{"formula": "Ge3SeS2", "sg": "#11", "case": "S monovacancy, reduced coordinates (0.73, 0.25, 0.95), position 2e", "xc": "hybrid DFT (HSE06)", "remark": "further charges may be stable", "ε(2+/0) − E_v [eV]": 0.42, "E_c − ε(2+/0) [eV]": 0.47, "ε(0/2-) − E_v [eV]": 0.61, "E_c − ε(0/2-) [eV]": 0.29}
{"formula": "Bi4O7", "sg": "P-1", "case": "C on O's site, site 2i at 0.11 0.91 0.77", "xc": "r²SCAN with HSE06 band edges", "remark": "further charges may be stable", "ε(2+/+) − E_v [eV]": 0.91, "E_c − ε(2+/+) [eV]": 1.28, "ε(+/0) − E_v [eV]": 1.01, "donor ionization energy (+/0) [eV]": 1.18}
{"formula": "CdSe (cadmium selenide)", "sg": "#186", "case": "As at the Se position, at (0, 0, 0.19), Wyckoff 2a", "xc": "hybrid DFT (HSE06)", "remark": "further charges may be stable", "ε(2+/+) − E_v [eV]": 0.04, "E_c − ε(2+/+) [eV]": 1.51, "ε(+/0) − E_v [eV]": 0.26, "donor ionization energy (+/0) [eV]": 1.30, "acceptor ionization energy (0/-) [eV]": 0.70, "E_c − ε(0/-) [eV]": 0.85}
{"formula": "wurtsalt ZrZnN2", "case": "Nb at the Zr position", "xc": "hybrid DFT (HSE06)", "remark": "further charges may be stable", "ε(+/0) − E_v [eV]": 2.27, "donor ionization energy (+/0) [eV]": 0.94, "acceptor ionization energy (0/-) [eV]": 2.66, "E_c − ε(0/-) [eV]": 0.55}
{"formula": "CaAl2Te4", "sg": "P4/nbm", "case": "Al on Te's site", "xc": "DD-RSH-CAM", "remark": "further charges may be stable", "ε(3+/+) − E_v [eV]": 0.45, "E_c − ε(3+/+) [eV]": 1.75, "ε(+/0) − E_v [eV]": 1.46, "donor ionization energy (+/0) [eV]": 0.74, "acceptor ionization energy (0/-) [eV]": 1.74, "E_c − ε(0/-) [eV]": 0.46}
{"formula": "theta-alumina", "case": "Al monovacancy complexed with Si at the Al position", "xc": "DFT (r2SCAN)", "remark": "the host may rearrange around Si_Al–v_Al(0); the host may rearrange around Si_Al–v_Al(-1)", "acceptor ionization energy (0/-) [eV]": 0.47}
{"formula": "SrSiO3 (strontium metasilicate)", "sg": "#221", "case": "Eu at the Sr position", "xc": "r²SCAN with HSE06 band edges", "ε(+/0) − E_v [eV]": 3.31, "donor ionization energy (+/0) [eV]": 1.41}
{"formula": "BiInTe2", "sg": "R3m", "case": "Te on In's site", "xc": "hybrid DFT (HSE06)", "remark": "further charges may be stable; The perfect crystal gains by a distortion that a defect or a carrier set off in another calculation, so it is probably unstable at 0 K, and these numbers are for the undistorted form", "ε(+/0) − E_v [eV]": 0.15, "donor ionization energy (+/0) [eV]": 0.00}
{"formula": "HgZnS2", "sg": "Pmn21", "case": "interstitial H", "xc": "DD-RSH-CAM", "ε(+/0) − E_v [eV]": 1.88, "donor ionization energy (+/0) [eV]": 0.01}
{"formula": "Zr7Ba2O16", "sg": "#148", "case": "O monovacancy, frac. coords [0.01, 0.29, 0.14], Wyckoff symbol 18f", "xc": "hybrid DFT (HSE06)", "remark": "further charges may be stable", "ε(2+/+) − E_v [eV]": 3.78, "E_c − ε(2+/+) [eV]": 1.64, "ε(+/0) − E_v [eV]": 3.99, "donor ionization energy (+/0) [eV]": 1.44}
{"formula": "olivine-type magnesium thioaluminate", "case": "Al on the S site, 4c (0.07, 0.25, 0.77)", "xc": "r²SCAN with HSE06 band edges", "remark": "further charges may be stable", "acceptor ionization energy (0/-) [eV]": 3.27, "E_c − ε(0/-) [eV]": 0.79, "ε(-/2-) − E_v [eV]": 3.61, "E_c − ε(-/2-) [eV]": 0.45, "ε(2-/3-) − E_v [eV]": 3.83, "E_c − ε(2-/3-) [eV]": 0.23}
{"formula": "BiMgBaF", "sg": "#129", "case": "Nd at the Ba position", "xc": "r²SCAN+rVV10 with HSE06 band edges", "remark": "4f levels left out", "ε(+/0) − E_v [eV]": 1.48, "donor ionization energy (+/0) [eV]": 0.02}
{"formula": "C11H13ClN2O2", "sg": "#4", "case": "F at the O position, at (0.41, 0.21, 0.93), Wyckoff 2a", "xc": "r²SCAN+rVV10 with HSE06 band edges", "ε(+/0) − E_v [eV]": 1.19, "donor ionization energy (+/0) [eV]": 2.98, "acceptor ionization energy (0/-) [eV]": 3.34, "E_c − ε(0/-) [eV]": 0.83}
{"formula": "CaPbF6 (calcium hexafluoroplumbate)", "sg": "#225", "case": "Li at the Ca position", "xc": "r²SCAN with HSE06 band edges", "remark": "further charges may be stable", "acceptor ionization energy (0/-) [eV]": 2.74, "E_c − ε(0/-) [eV]": 3.25}
{"formula": "AlInAs2", "sg": "#160", "case": "Mg at the Al position", "xc": "hybrid DFT (HSE06)", "acceptor ionization energy (0/-) [eV]": 0.04, "E_c − ε(0/-) [eV]": 1.34}
{"formula": "YLaTe3", "sg": "#63", "case": "La interstitial", "xc": "DD-RSH-CAM", "remark": "further charges may be stable", "ε(3+/2+) − E_v [eV]": 0.41, "E_c − ε(3+/2+) [eV]": 0.20, "ε(2+/+) − E_v [eV]": 0.52, "E_c − ε(2+/+) [eV]": 0.09, "ε(+/0) − E_v [eV]": 0.59, "donor ionization energy (+/0) [eV]": 0.02}